Calculated properties

Calculations on an O atom (bonded to 1 In, 1 Ga and 2 Zn at 1.82 to 2.48 Å) in amorphous InGaZnO4 (defect-free, quenched sample 4) with r2SCAN with semicore states (remark: such values missed their lab check; a learned potential made the glass) yield a quadrupole coupling C_Q of ¹⁷O of -2.15 MHz.